DFT results

Calculations on Cs$_{2}$S$_{6}$Sc$_{2}$U [C2/m] with r2SCAN+rVV10 yield an electron mass (along b) of 2.3 m_e and an electron mass (along a) of 2.7 m_e.